r²SCAN gives orthorhombic NiGd$_{3}$Si$_{2}$ in Pnma, no. 62 a ΔE$_{f}$ of -0.76 eV per atom. r²SCAN predicts that NdMnCuGe2 in P42/mmc has a density ρ of 7.42 g/cm^3 and an electronic DOS g(E$_{F}$) of 0.405 per eV per atom.